Computed values

Formula	Symmetry	Case	Method	Remark	Result
AlB2-type TaB2	P6/mmm	(10-11) surface	r2SCAN meta-GGA	on (10−11), O next to Ta, H to B and Ta	Ea(H₂O* dissociation, r2SCAN) 0.73 eV; TS energy for H₂O bond scission calculated with the r2SCAN meta-GGA -0.05 eV; EFS(H₂O dissociation, adjacent fragments, r²SCAN) -0.80 eV
ScIn₂	Cmmm	(131)-oriented surface	r2SCAN meta-GGA	on (131), O next to Sc, H to In and Sc	Ea(H₂O* dissociation, r2SCAN) 0.46 eV; TS energy for H₂O bond scission calculated with the r2SCAN meta-GGA -0.399 eV
HfZr₇	Immm	(010)-oriented surface	r2SCAN meta-GGA	on the Zr side of (010), nearest to Zr	Ea(H₂O* dissociation, r2SCAN) 0.08 eV
Hf₂Sn	Pnma	(210)-oriented surface	r2SCAN meta-GGA	on (210), next to Hf	Ea(H₂O* dissociation, r2SCAN) 0.27 eV; EFS(H₂O dissociation, adjacent fragments, r²SCAN) -3.79 eV; TS energy for H₂O bond scission calculated with the r2SCAN meta-GGA -0.626 eV
double perovskite barium nickel tungstate	-	(111)-oriented surface	r2SCAN meta-GGA	on (111), O next to Ba and Ni, H to Ba, Ni and O	Ea(H₂O* dissociation, r2SCAN) 0.22 eV; TS energy for H₂O bond scission calculated with the r2SCAN meta-GGA -0.55 eV
HfTiSb	Pnma	(210)-oriented surface	r2SCAN meta-GGA	on (210), O next to Ti, H to Hf and Ti	Ea(H₂O* dissociation, r2SCAN) 0.34 eV; TS energy for H₂O bond scission calculated with the r2SCAN meta-GGA -0.539 eV
BaInBi	P3m1	(112̄0)-oriented surface	r2SCAN meta-GGA	on (11−20), next to Ba and In	Ea(H₂O* dissociation, r2SCAN) 0.65 eV; EFS(H₂O dissociation, adjacent fragments, r²SCAN) -1.17 eV; TS energy for H₂O bond scission calculated with the r2SCAN meta-GGA -0.021 eV
aluminium diboride (AlB₂)	P6/mmm	(0001)-oriented surface	r2SCAN meta-GGA	on (0001), O nearest to Al, H to B	Ea(H₂O* dissociation, r2SCAN) 0.71 eV; TS energy for H₂O bond scission calculated with the r2SCAN meta-GGA -0.07 eV
dinickel nitride (Ni₂N)	P4/mmm	(110)-oriented surface	r2SCAN meta-GGA	on (110), O next to Ni, H to N and Ni	Ea(H₂O* dissociation, r2SCAN) 0.75 eV; DFT-r2SCAN reaction barrier for H₂O dissociation starting from the free molecule and clean surface 0.18 eV; TS energy for H₂O bond scission calculated with the r2SCAN meta-GGA 0.184 eV
InAlBi₂	I4̄2d	(102)-oriented surface	r2SCAN meta-GGA	on (102), O next to Al, H to Bi	Ea(H₂O* dissociation, r2SCAN) 0.91 eV; DFT-r2SCAN reaction barrier for H₂O dissociation starting from the free molecule and clean surface 0.01 eV; EFS(H₂O dissociation, adjacent fragments, r²SCAN) -0.82 eV; TS energy for H₂O bond scission calculated with the r2SCAN meta-GGA 0.008 eV
Mn₅B₃	I4/mcm	(001)-oriented surface	r2SCAN meta-GGA	on (001), O next to Mn, H to B and Mn	Ea(H₂O* dissociation, r2SCAN) 0.45 eV; EFS(H₂O dissociation, adjacent fragments, r²SCAN) -1.95 eV; TS energy for H₂O bond scission calculated with the r2SCAN meta-GGA -0.266 eV
TaNb₈	I4/mmm	(110)-oriented surface	r2SCAN meta-GGA	on (110), next to Nb	Ea(H₂O* dissociation, r2SCAN) 0.16 eV; EFS(H₂O dissociation, adjacent fragments, r²SCAN) -3.14 eV; TS energy for H₂O bond scission calculated with the r2SCAN meta-GGA -0.508 eV
W5Si3	I4/mcm	(101) surface	r2SCAN meta-GGA	on (101), next to W	Ea(H₂O* dissociation, r2SCAN) 0.50 eV; EFS(H₂O dissociation, adjacent fragments, r²SCAN) -2.10 eV
Pd₁₇Se₁₅	Pm3̄m	(100)-oriented surface	r2SCAN meta-GGA	on the Pd3Se2 side of (100), O next to Pd, H to Se	Ea(H₂O* dissociation, r2SCAN) 1.43 eV; DFT-r2SCAN reaction barrier for H₂O dissociation starting from the free molecule and clean surface 0.58 eV; EFS(H₂O dissociation, adjacent fragments, r²SCAN) 0.53 eV; TS energy for H₂O bond scission calculated with the r2SCAN meta-GGA 0.584 eV
Cd2SnSiN4	Pmn21	(010) surface	r2SCAN meta-GGA	on (010), O next to Cd, H to Cd and N	Ea(H₂O* dissociation, r2SCAN) 0.07 eV; TS energy for H₂O bond scission calculated with the r2SCAN meta-GGA -0.65 eV
In3Se4	R-3m	(0001) surface	r2SCAN meta-GGA	on (0001), O next to In, H to Se	Ea(H₂O* dissociation, r2SCAN) 1.41 eV; DFT-r2SCAN reaction barrier for H₂O dissociation starting from the free molecule and clean surface 1.29 eV; EFS(H₂O dissociation, adjacent fragments, r²SCAN) 1.14 eV; TS energy for H₂O bond scission calculated with the r2SCAN meta-GGA 1.288 eV